Simulation summary

Cs2PbSeSO8 (R3m) was studied in HISS, where its calculated VBM–CBM gap equals 6.18 eV.
Within TASK, ordered BiSeI0.5Br0.5 (Pm, no. 6) (ε = +2.4% along [001], all other strain components zero) is found to have a calculated VBM–CBM gap of 2.27 eV.
Within WC, TiNbRu2 (P4/mmm, no. 123) (+2.4% shear deformation between [100] and [001]) is found to have a calculated VBM–CBM gap of 0.00 eV.
WNb3Se4Te4 (P3m1, no. 156) was studied in rVV10, where its calculated VBM–CBM gap equals 0.00 eV.
Within B3LYP, MgCu2SiSe4 (Pmn21, no. 31) (+2.25% shear deformation between [010] and [100]) is found to have a calculated VBM–CBM gap of 2.46 eV.
Within HSE06, LaNiO4 (P-1, no. 2) (uniaxially strained by -2% along [001]) (remark: doubtful) is found to have a calculated VBM–CBM gap of 2.18 eV.
Within PBEsol, BiNbO4 (Cmc21) (+2% biaxial strain in the (001) plane) is found to have a calculated VBM–CBM gap of 2.23 eV. When unstrained BiNbO4 (phase not stated) is measured, the band gap is 2.6 eV.
Within HSE06, Mg4IrAuIn2 (P-6m2, no. 187) is found to have a calculated VBM–CBM gap of 0.00 eV.
delafossite YCuO2 (R-3m, no. 166) (+2% equibiaxial strain in (11-20), other strain components zero) was studied in PBEsol, where its calculated VBM–CBM gap equals 2.54 eV. Experimentally, unstrained YCuO2 (phase not stated) has an optical gap of 3.5 eV.
YZrNi4Al2 (P-6m2) was studied in HSE06, where its calculated VBM–CBM gap equals 0.00 eV.
Within rev-vdW-DF2, BSe (Fm-3m, no. 225) is found to have a calculated VBM–CBM gap of 0.00 eV.
Within HSE12s, pyrite-type SiN2 is found to have a calculated VBM–CBM gap of 6.99 eV.
Within HSE06, RuPtO4 (Cmmm) (at 6 GPa) is found to have a calculated VBM–CBM gap of 0.00 eV.
Within rev-vdW-DF2, BaPt3Ni2 (P6/mmm, no. 191) is found to have a calculated VBM–CBM gap of 0.00 eV.
Within SCAN, CuAgAl2Se4 (I-4, no. 82) is found to have a calculated VBM–CBM gap of 1.42 eV.
Rh4AgLi (Pmmm, no. 47) (+3.6% shear deformation between [010] and [001]) was studied in PBEsol, where its calculated VBM–CBM gap equals 0.00 eV.
Cd2La2Sb2N (I4/mmm, no. 139) (using the Mg2La2Sb2N cell parameters) was studied in r²SCAN+D3(BJ), where its calculated VBM–CBM gap equals 0.00 eV.
Within DD-r²SCANH, TiO2 (C2/m, no. 12) (using the ZrO2 cell parameters) is found to have a calculated VBM–CBM gap of 3.75 eV. In the lab, unstrained TiO2 (phase not stated) shows a band gap of 3.0 eV (298 K).
Zr2MgAl (Cmmm) (on the lattice of Zr2ZnAl) was studied in PBEsol, where its calculated VBM–CBM gap equals 0.00 eV.
ordered BeZn2STe0.5Se1.5 (C2, no. 5) was studied in HSE06, where its calculated VBM–CBM gap equals 2.77 eV.
Within HSE06, NaH3N3C3O3Cl (R3m) (-2.25% biaxial strain in the (0001) plane) is found to have a calculated VBM–CBM gap of 6.58 eV.
Within HSE06, Sr4PbTe5 (I4/m) is found to have a calculated VBM–CBM gap of 2.38 eV.
Ca6ZrSe8 (Fm-3m, no. 225) (external pressure of 1 GPa) was studied in LDA, where its calculated VBM–CBM gap equals 1.36 eV.
Within GW (G₀W₀@r²SCAN), CdAs2 (I4122, no. 98) is found to have a calculated VBM–CBM gap of 0.85 eV. Experiment gives it a band gap of 1.0 eV (approximate value, crystalline).
CuBaF3 (Pm-3m) was studied in LDA, where its calculated VBM–CBM gap equals 0.00 eV.
Within WC, Cu2Au3Sn (C2/m, no. 12) is found to have a calculated VBM–CBM gap of 0.00 eV.
Within GW (G₀W₀@HSE06), SiSe2 (Ibam, no. 72) (external pressure of 2 GPa) is found to have a calculated VBM–CBM gap of 3.05 eV. Experimentally, SiSe2 (phase not stated) at ambient pressure has a band gap of 2.4 eV.
Within rVV10, Sn3WSSe7 (Pm, no. 6) is found to have a calculated VBM–CBM gap of 0.00 eV.
CsK2TlCl4 (P2/m, no. 10) was studied in HISS, where its calculated VBM–CBM gap equals 5.48 eV.
ordered Zr0.5Ti0.5SeTe (P3m1, no. 156) was studied in HISS, where its calculated VBM–CBM gap equals 0.00 eV.
V2MoO8 (Cmm2, no. 35) (uniaxially strained by -1.5% along [010]) was studied in HSE06, where its calculated VBM–CBM gap equals 2.30 eV.
Within HSE12s+SOC, MoAl (P4/nmm, no. 129) is found to have a calculated VBM–CBM gap of 0.00 eV.